Computed values

gaseous IrI2, name: iridium diiodide by binary-encounter-Bethe (BEB) theory on Hartree-Fock orbitals with an ωB97M-V threshold (remark: not checked against measurements) => total electron impact ionisation cross-section at 10 eV 0.0623 Å²
gaseous SiCl2(OSiH3), name: dichloro(siloxo)silicon by binary-encounter-Bethe (BEB) theory on G0W0 levels//ωB97X-D3(BJ) (remark: not checked against measurements) => total electron impact ionisation cross-section at 10 eV 0.0777 Å², total electron impact ionisation cross-section at 12 eV 0.274 Å², total electron impact ionisation cross-section at 15 eV 1.91 Å², total electron impact ionisation cross-section at 20 eV 5.58 Å², total electron impact ionisation cross-section at 30 eV 10.6 Å², total electron impact ionisation cross-section at 50 eV 14.5 Å²
gaseous GeMeI3, name: triiodo(methyl)germane by binary-encounter-Bethe (BEB) theory on G0W0 levels//ωB97X-D3(BJ) (remark: not checked against measurements) => total electron impact ionisation cross-section at 10 eV 0.196 Å², total electron impact ionisation cross-section at 12 eV 2.55 Å², total electron impact ionisation cross-section at 15 eV 6.87 Å², total electron impact ionisation cross-section at 20 eV 12.7 Å², total electron impact ionisation cross-section at 30 eV 19.5 Å², total electron impact ionisation cross-section at 50 eV 23.2 Å²
gaseous MoCl2Br3, name: tribromodichloromolybdenum by binary-encounter-Bethe (BEB) theory on G0W0 levels//ωB97X-D3(BJ) (remark: not checked against measurements) => total electron impact ionisation cross-section at 10 eV 0.0768 Å², total electron impact ionisation cross-section at 12 eV 1.32 Å², total electron impact ionisation cross-section at 15 eV 5.11 Å², total electron impact ionisation cross-section at 20 eV 11.5 Å², total electron impact ionisation cross-section at 30 eV 19.1 Å², total electron impact ionisation cross-section at 50 eV 24.3 Å²
gaseous SnMe3(OSiMe3), name: trimethyl(trimethylsiloxo)tin by binary-encounter-Bethe (BEB) theory on G0W0 levels//ωB97X-D3(BJ) (remark: not checked against measurements) => total electron impact ionisation cross-section at 10 eV 0.0355 Å², total electron impact ionisation cross-section at 12 eV 0.922 Å², total electron impact ionisation cross-section at 15 eV 3.78 Å², total electron impact ionisation cross-section at 20 eV 10.7 Å², total electron impact ionisation cross-section at 30 eV 20.2 Å², total electron impact ionisation cross-section at 50 eV 27.4 Å²
gaseous SiCl2(OtBu), name: (tert-butoxo)dichlorosilicon by binary-encounter-Bethe (BEB) theory on G0W0 levels//ωB97X-D3(BJ) (remark: not checked against measurements) => total electron impact ionisation cross-section at 10 eV 0.140 Å², total electron impact ionisation cross-section at 12 eV 0.468 Å², total electron impact ionisation cross-section at 15 eV 2.63 Å², total electron impact ionisation cross-section at 20 eV 7.81 Å², total electron impact ionisation cross-section at 30 eV 15.3 Å², total electron impact ionisation cross-section at 50 eV 21.3 Å²
gaseous RuI3, name: ruthenium triiodide by binary-encounter-Bethe (BEB) theory on Hartree-Fock orbitals with an ωB97M-V threshold (remark: not checked against measurements) => total electron impact ionisation cross-section at 10 eV 0.151 Å²
gaseous YPhCl2, name: dichloro(phenyl)yttrium by binary-encounter-Bethe (BEB) theory on G0W0 levels//ωB97X-D3(BJ) (remark: not checked against measurements) => total electron impact ionisation cross-section at 10 eV 0.169 Å², total electron impact ionisation cross-section at 12 eV 1.34 Å², total electron impact ionisation cross-section at 15 eV 4.90 Å², total electron impact ionisation cross-section at 20 eV 10.7 Å², total electron impact ionisation cross-section at 30 eV 18.4 Å², total electron impact ionisation cross-section at 50 eV 24.3 Å²